Ba3Al2ThO8 in Pc, no. 7; r²SCAN; volume per atom: 15.6 Å^3/atom
Mg2GeO4 in Fd-3m; HSE06; computed smallest valence-to-conduction band separation at the same k-point: 5.22 eV [experimental value: Mg2GeO4 (spinel, Fd-3m): optical gap = 5.1 eV (film, spectroscopic ellipsometry)]
Si11As4 in F-43m, no. 216, wavelength: 850, thickness: 600, diameter: 5, bias: 1.2, gap: HSE06, bands: hse06; a photodiode's simulation (drift-diffusion, with HSE06's gap and carriers and r²SCAN's spectrum); photodetector bandwidth: 68.15 GHz; photodiode quantum efficiency (QE) at 850 nm: 68 %; bandwidth-efficiency product (BEP): 46.35 GHz; saturation photocurrent per unit area: 28462.0 A/cm²
delafossite CuAlO2 in R-3m, no. 166; HSE06; computed band-gap energy: 3.48 eV